Simulation summary

When the hydrogen–magnesium complex (Hᵢ–Mg_Al) in AlN (charge +1, spin 1/2, about Cs symmetry, nucleus: N with 4 Al at 1.88 to 1.90 Å, 2.93 Å from the atom with the most spin) is calculated with DD-PBE0 on HSE06 geometries, the isotropic hyperfine parameter A_iso of ¹⁴N is 2.39 MHz, the ¹⁴N anisotropic hyperfine constant b (A∥ = a + 2b) is 3.57 MHz, the e²Qq/h (¹⁴N) is 0.46 MHz and the local spin population from Voronoi analysis is 0.064 electrons.